DFT results

Ir₂Zn₃Sn₅ [No. 15], compare: mixture
functional: LDA
calculated E_g (LDA): 0.00 eV